## monoclinic Mo2 S8 Ti1 [C2/m]
r²SCAN-L results
remark: doubtful: it includes the strain energy of another functional's geometry
formation energy: -0.56 eV/atom

## tetragonal Ga1 Ir4 La2 Si3 [P-4m2]
hybrid DFT (HSE06) results
formation energy: -1.10 eV/atom

## orthorhombic Ba1 Ca1 Mg4 Sb4 [Cmmm]
DFT (r2SCAN) results
formation energy: -0.79 eV/atom

## tetragonal ordered HgS0.75Se0.25 [P-4m2]
DFT (PBEsol) results
remark: doubtful
formation energy: -0.18 eV/atom

## hexagonal Au1 Ba1 Sn1 [P63/mmc]
DFT (r2SCAN) results
remark: doubtful: it includes the strain energy of another functional's geometry
formation energy: -0.75 eV/atom

## orthorhombic Co1 Ni2 Pt1 Si4 [Amm2], Amm2 configuration, 50% heteroatomic pairs
DFT (PBEsol) results
remark: doubtful: it relaxed to a cell whose proportions differ from the given one's by over 8%
formation energy: -0.43 eV/atom

## La5Sb4As [Immm]
DFT (r2SCAN) results
formation energy: -1.59 eV/atom

## monoclinic H2 Na2 Te1 [C2/c]
PET-OMat-S (machine-learned potential) results
formation energy: -0.56 eV/atom

## K3LuH2F4 [C2/m]
vdW-DF-C09 results
remark: doubtful: it includes the strain energy of another functional's geometry
formation energy: -2.51 eV/atom

## monoclinic Cd2 Ge2 P1 Sb3 [C2]
hybrid DFT (HSE06) results
remark: doubtful: it includes the strain energy of another functional's geometry
formation energy: -0.04 eV/atom

## trigonal Cd1 Se1 Te2 Zn2 [P3m1]
hybrid DFT (HSE06) results
formation energy: -0.63 eV/atom

## ZrSnSi6C4Ge4 [Amm2]
DFT (PBEsol) results
formation energy: 0.22 eV/atom

## T-GdTaO4
hybrid DFT (HSE06) results
remark: doubtful: it includes the strain energy of another functional's geometry
formation energy: -3.32 eV/atom

## orthorhombic Ni3 Rh1 [Pmmn]
MACE-MPA-0 (machine-learned potential) results
formation energy: 0.03 eV/atom

## orthorhombic O5 Sn1 Zn4 [Immm]
MACE-MPA-0 (machine-learned potential) results
formation energy: -1.24 eV/atom

## tetragonal Ca1 Cr1 Rh2 [P4/mmm]
DFT (PBEsol) results
formation energy: -0.05 eV/atom

## ScPt5P [P4/mmm]
rMS-RPBEl results
formation energy: -0.86 eV/atom

## monoclinic C8 Mo1 Nb1 Si2 Ti4 [Pm]
DFT (PBEsol) results
formation energy: 0.01 eV/atom

## cubic Al1 Cu2 Y1 [Fm-3m]
OFR2 results
formation energy: -0.35 eV/atom

## hexagonal Ca3 Ga3 Ge2 Pd1 [P-62m]
hybrid DFT (HSE06) results
remark: doubtful: it includes the strain energy of another functional's geometry
formation energy: -0.66 eV/atom

## V3Mn3Ge2 [Pmm2]
DFT (r2SCAN) results
formation energy: -0.14 eV/atom

## cubic Al6 Ba4 O12 S1 [I-43m]
WC results
remark: doubtful: it includes the strain energy of another functional's geometry
formation energy: -2.97 eV/atom

## rhombohedral Hf4 Ir1 Ni3 [R-3m]
DFT (r2SCAN) results
formation energy: -0.56 eV/atom

## rhombohedral Co3 Nb2 Ru1 [R-3m]
PET-OMat-S (machine-learned potential) results
formation energy: -0.13 eV/atom